DFT results

1. HfScF7 (P4_2nm): r2SCAN magnetic moment 0.00 μ_B/atom
2. ZnOHF (Pnma): r²SCAN+rVV10 magnetic moment 0.00 μ_B/atom
3. CdTeO4 (P2/c): r²SCAN+rVV10 magnetic moment 0.00 μ_B/atom
4. BiTlBrCl5 (C2/m): vdW-DF3-opt2 magnetic moment 0.00 μ_B/atom
5. NpO3 (I4/mcm): r2SCAN magnetic moment 0.00 μ_B/atom
6. Ni5La2C3 (P4/mbm): r2SCAN magnetic moment 0.00 μ_B/atom
7. defect chalcopyrite Ga2ZnTe4 (I-4): r²SCAN+rVV10 magnetic moment 0.00 μ_B/atom
8. La4CsSb2 (P4/mmm): PBE magnetic moment 0.00 μ_B/atom
9. InNiNd (P-62m): r2SCAN (remark: 4f moments left out) magnetic moment 0.00 μ_B/atom [experiment: saturation moment per atom 0.533 μB (Fe2P type, printed per rare-earth atom)]
10. α-AlF3 (R-3c): r²SCAN+rVV10 magnetic moment 0.00 μ_B/atom
11. Ba2CaO6 (C2/m): r²SCAN+rVV10 magnetic moment 0.00 μ_B/atom
12. Ba2CaB2O6 (C2/m): PBE magnetic moment 0.00 μ_B/atom
13. VScGe (I4/mmm): r2SCAN magnetic moment 0.00 μ_B/atom
14. GaCsF4 (Pmmn): PBEsol magnetic moment 0.00 μ_B/atom
15. Mg13Lu4Nd3 (P4/mmm): r2SCAN (remark: 4f moments left out) magnetic moment 0.00 μ_B/atom
16. Lu5Pd4 (I4/mmm): r2SCAN magnetic moment 0.00 μ_B/atom